| Crystal | Symmetry | Functional | G [GPa] | E [GPa] |
|---|---|---|---|---|
| Sn4Pd5CoHf4 | P-42m, #111 | r2SCAN | 48 | 130 |
| Cr3AlC | Pm-3m | r2SCAN | 138 | 321 |
| Sn2FeCd2MgO8 | Pmc2_1, #26 | r²SCAN+U | 58 | 155 |
| Pt4Zr3Th | Pmm2, #25 | r2SCAN | 46 | 127 |
| ZnCo2Fe | Fm-3m, #225 | PBEsol | 81 | 214 |
| Al2RhMn | I4/mmm, #139 | r2SCAN | 70 | 181 |
| AlFe7 | R-3m, #166 | r2SCAN | 64 | 169 |
| KNi2O4 | P21/m | r²SCAN+U | 33 | 88 |
| MgCr2C | P63/mmc | r2SCAN | 56 | 140 |
| Ir7Fe5 | Cmmm, #65 | r2SCAN | 135 | 347 |
| TiIBr | P3m1, #156 | r²SCAN+D4 | 10 | 24 |
| FeZr6Hf25C32 | Pm-3m, #221 | PBEsol | 183 | 440 |
| Heusler Ir2MnAl | Fm-3m | r2SCAN | 111 | 287 |
| Ag3Ni2O6 | P63/mcm | r2SCAN | 35 | 97 |
| Sn2Nb2Zr3As | P4/mmm, #123 | r2SCAN | 40 | 110 |
| BiFr5H2 | Ibam, #72 | r²SCAN+rVV10 | 5 | 12 |